Within r2SCAN+rVV10, a shorted capacitor of tetragonal (P4mm) BaTiO3 (001) between Ir(001) electrodes (17 cation planes thick, ending in BaO, fcc Ir strained to fit the film, abrupt single-domain model, at the interface that the polarization points away from) (remark: not checked against measurements) is found to have an areal density of O(film)–Ir(electrode) contacts of 6.4 per nm², a d_min(O_film–Ir_electrode) of 2.06 Å, an interatomic distance averaged over O(film)···Ir(electrode) contacts of 2.06 Å, an areal density of Ba(film)–Ir(electrode) contacts of 31.8 per nm², a d_min(Ba_film–Ir_electrode) of 2.85 Å and an interatomic distance averaged over Ba(film)···Ir(electrode) contacts of 3.62 Å. an MFM capacitor at 0 V (ferroelectric: Pca21 ZrO2 (111), both electrodes: Ir (111)) (6 cation planes thick, fcc Ir strained to fit the film, abrupt single-domain model, polarization counted from cubic fluorite, at the interface that the polarization points away from) was studied in r2SCAN+rVV10 (remark: not checked against measurements), where its areal density of O(film)–Ir(electrode) contacts equals 8.8 per nm², its d_min(O_film–Ir_electrode) equals 1.99 Å, its interatomic distance averaged over O(film)···Ir(electrode) contacts equals 2.12 Å, its areal density of Zr(film)–Ir(electrode) contacts equals 30.6 per nm², its d_min(Zr_film–Ir_electrode) equals 2.90 Å and its interatomic distance averaged over Zr(film)···Ir(electrode) contacts equals 3.45 Å. Within r2SCAN+rVV10, a short-circuited capacitor of tetragonal P4mm PbTiO3(001) with Ir-terminated IrAl(001) electrodes (17 cation planes thick, ending in TiO2, CsCl-type IrAl strained to fit the film, abrupt single-domain model, at the interface that the polarization points away from) (remark: not checked against measurements; the electrode is strained by up to 8.3%) is found to have an areal density of O(film)–Ir(electrode) contacts of 13.3 per nm², a d_min(O_film–Ir_electrode) of 2.06 Å, an interatomic distance averaged over O(film)···Ir(electrode) contacts of 2.06 Å, an areal density of Ti(film)–Ir(electrode) contacts of 26.6 per nm², a d_min(Ti_film–Ir_electrode) of 3.03 Å and an interatomic distance averaged over Ti(film)···Ir(electrode) contacts of 3.03 Å. a short-circuited metal-ferroelectric-metal capacitor of P4mm KNbO3(001) with IrO2-terminated SrIrO3(001) as the metal (17 cation planes thick, ending in KO, cubic perovskite SrIrO3 strained to fit the film, abrupt single-domain model, at the interface that the polarization points away from) was studied in r2SCAN+rVV10 (remark: not checked against measurements), where its areal density of O(film)–Ir(electrode) contacts equals 6.3 per nm², its d_min(O_film–Ir_electrode) equals 1.92 Å, its interatomic distance averaged over O(film)···Ir(electrode) contacts equals 1.92 Å, its areal density of K(film)–O(electrode) contacts equals 25.4 per nm², its d_min(K_film–O_electrode) equals 2.92 Å and its interatomic distance averaged over K(film)···O(electrode) contacts equals 2.92 Å.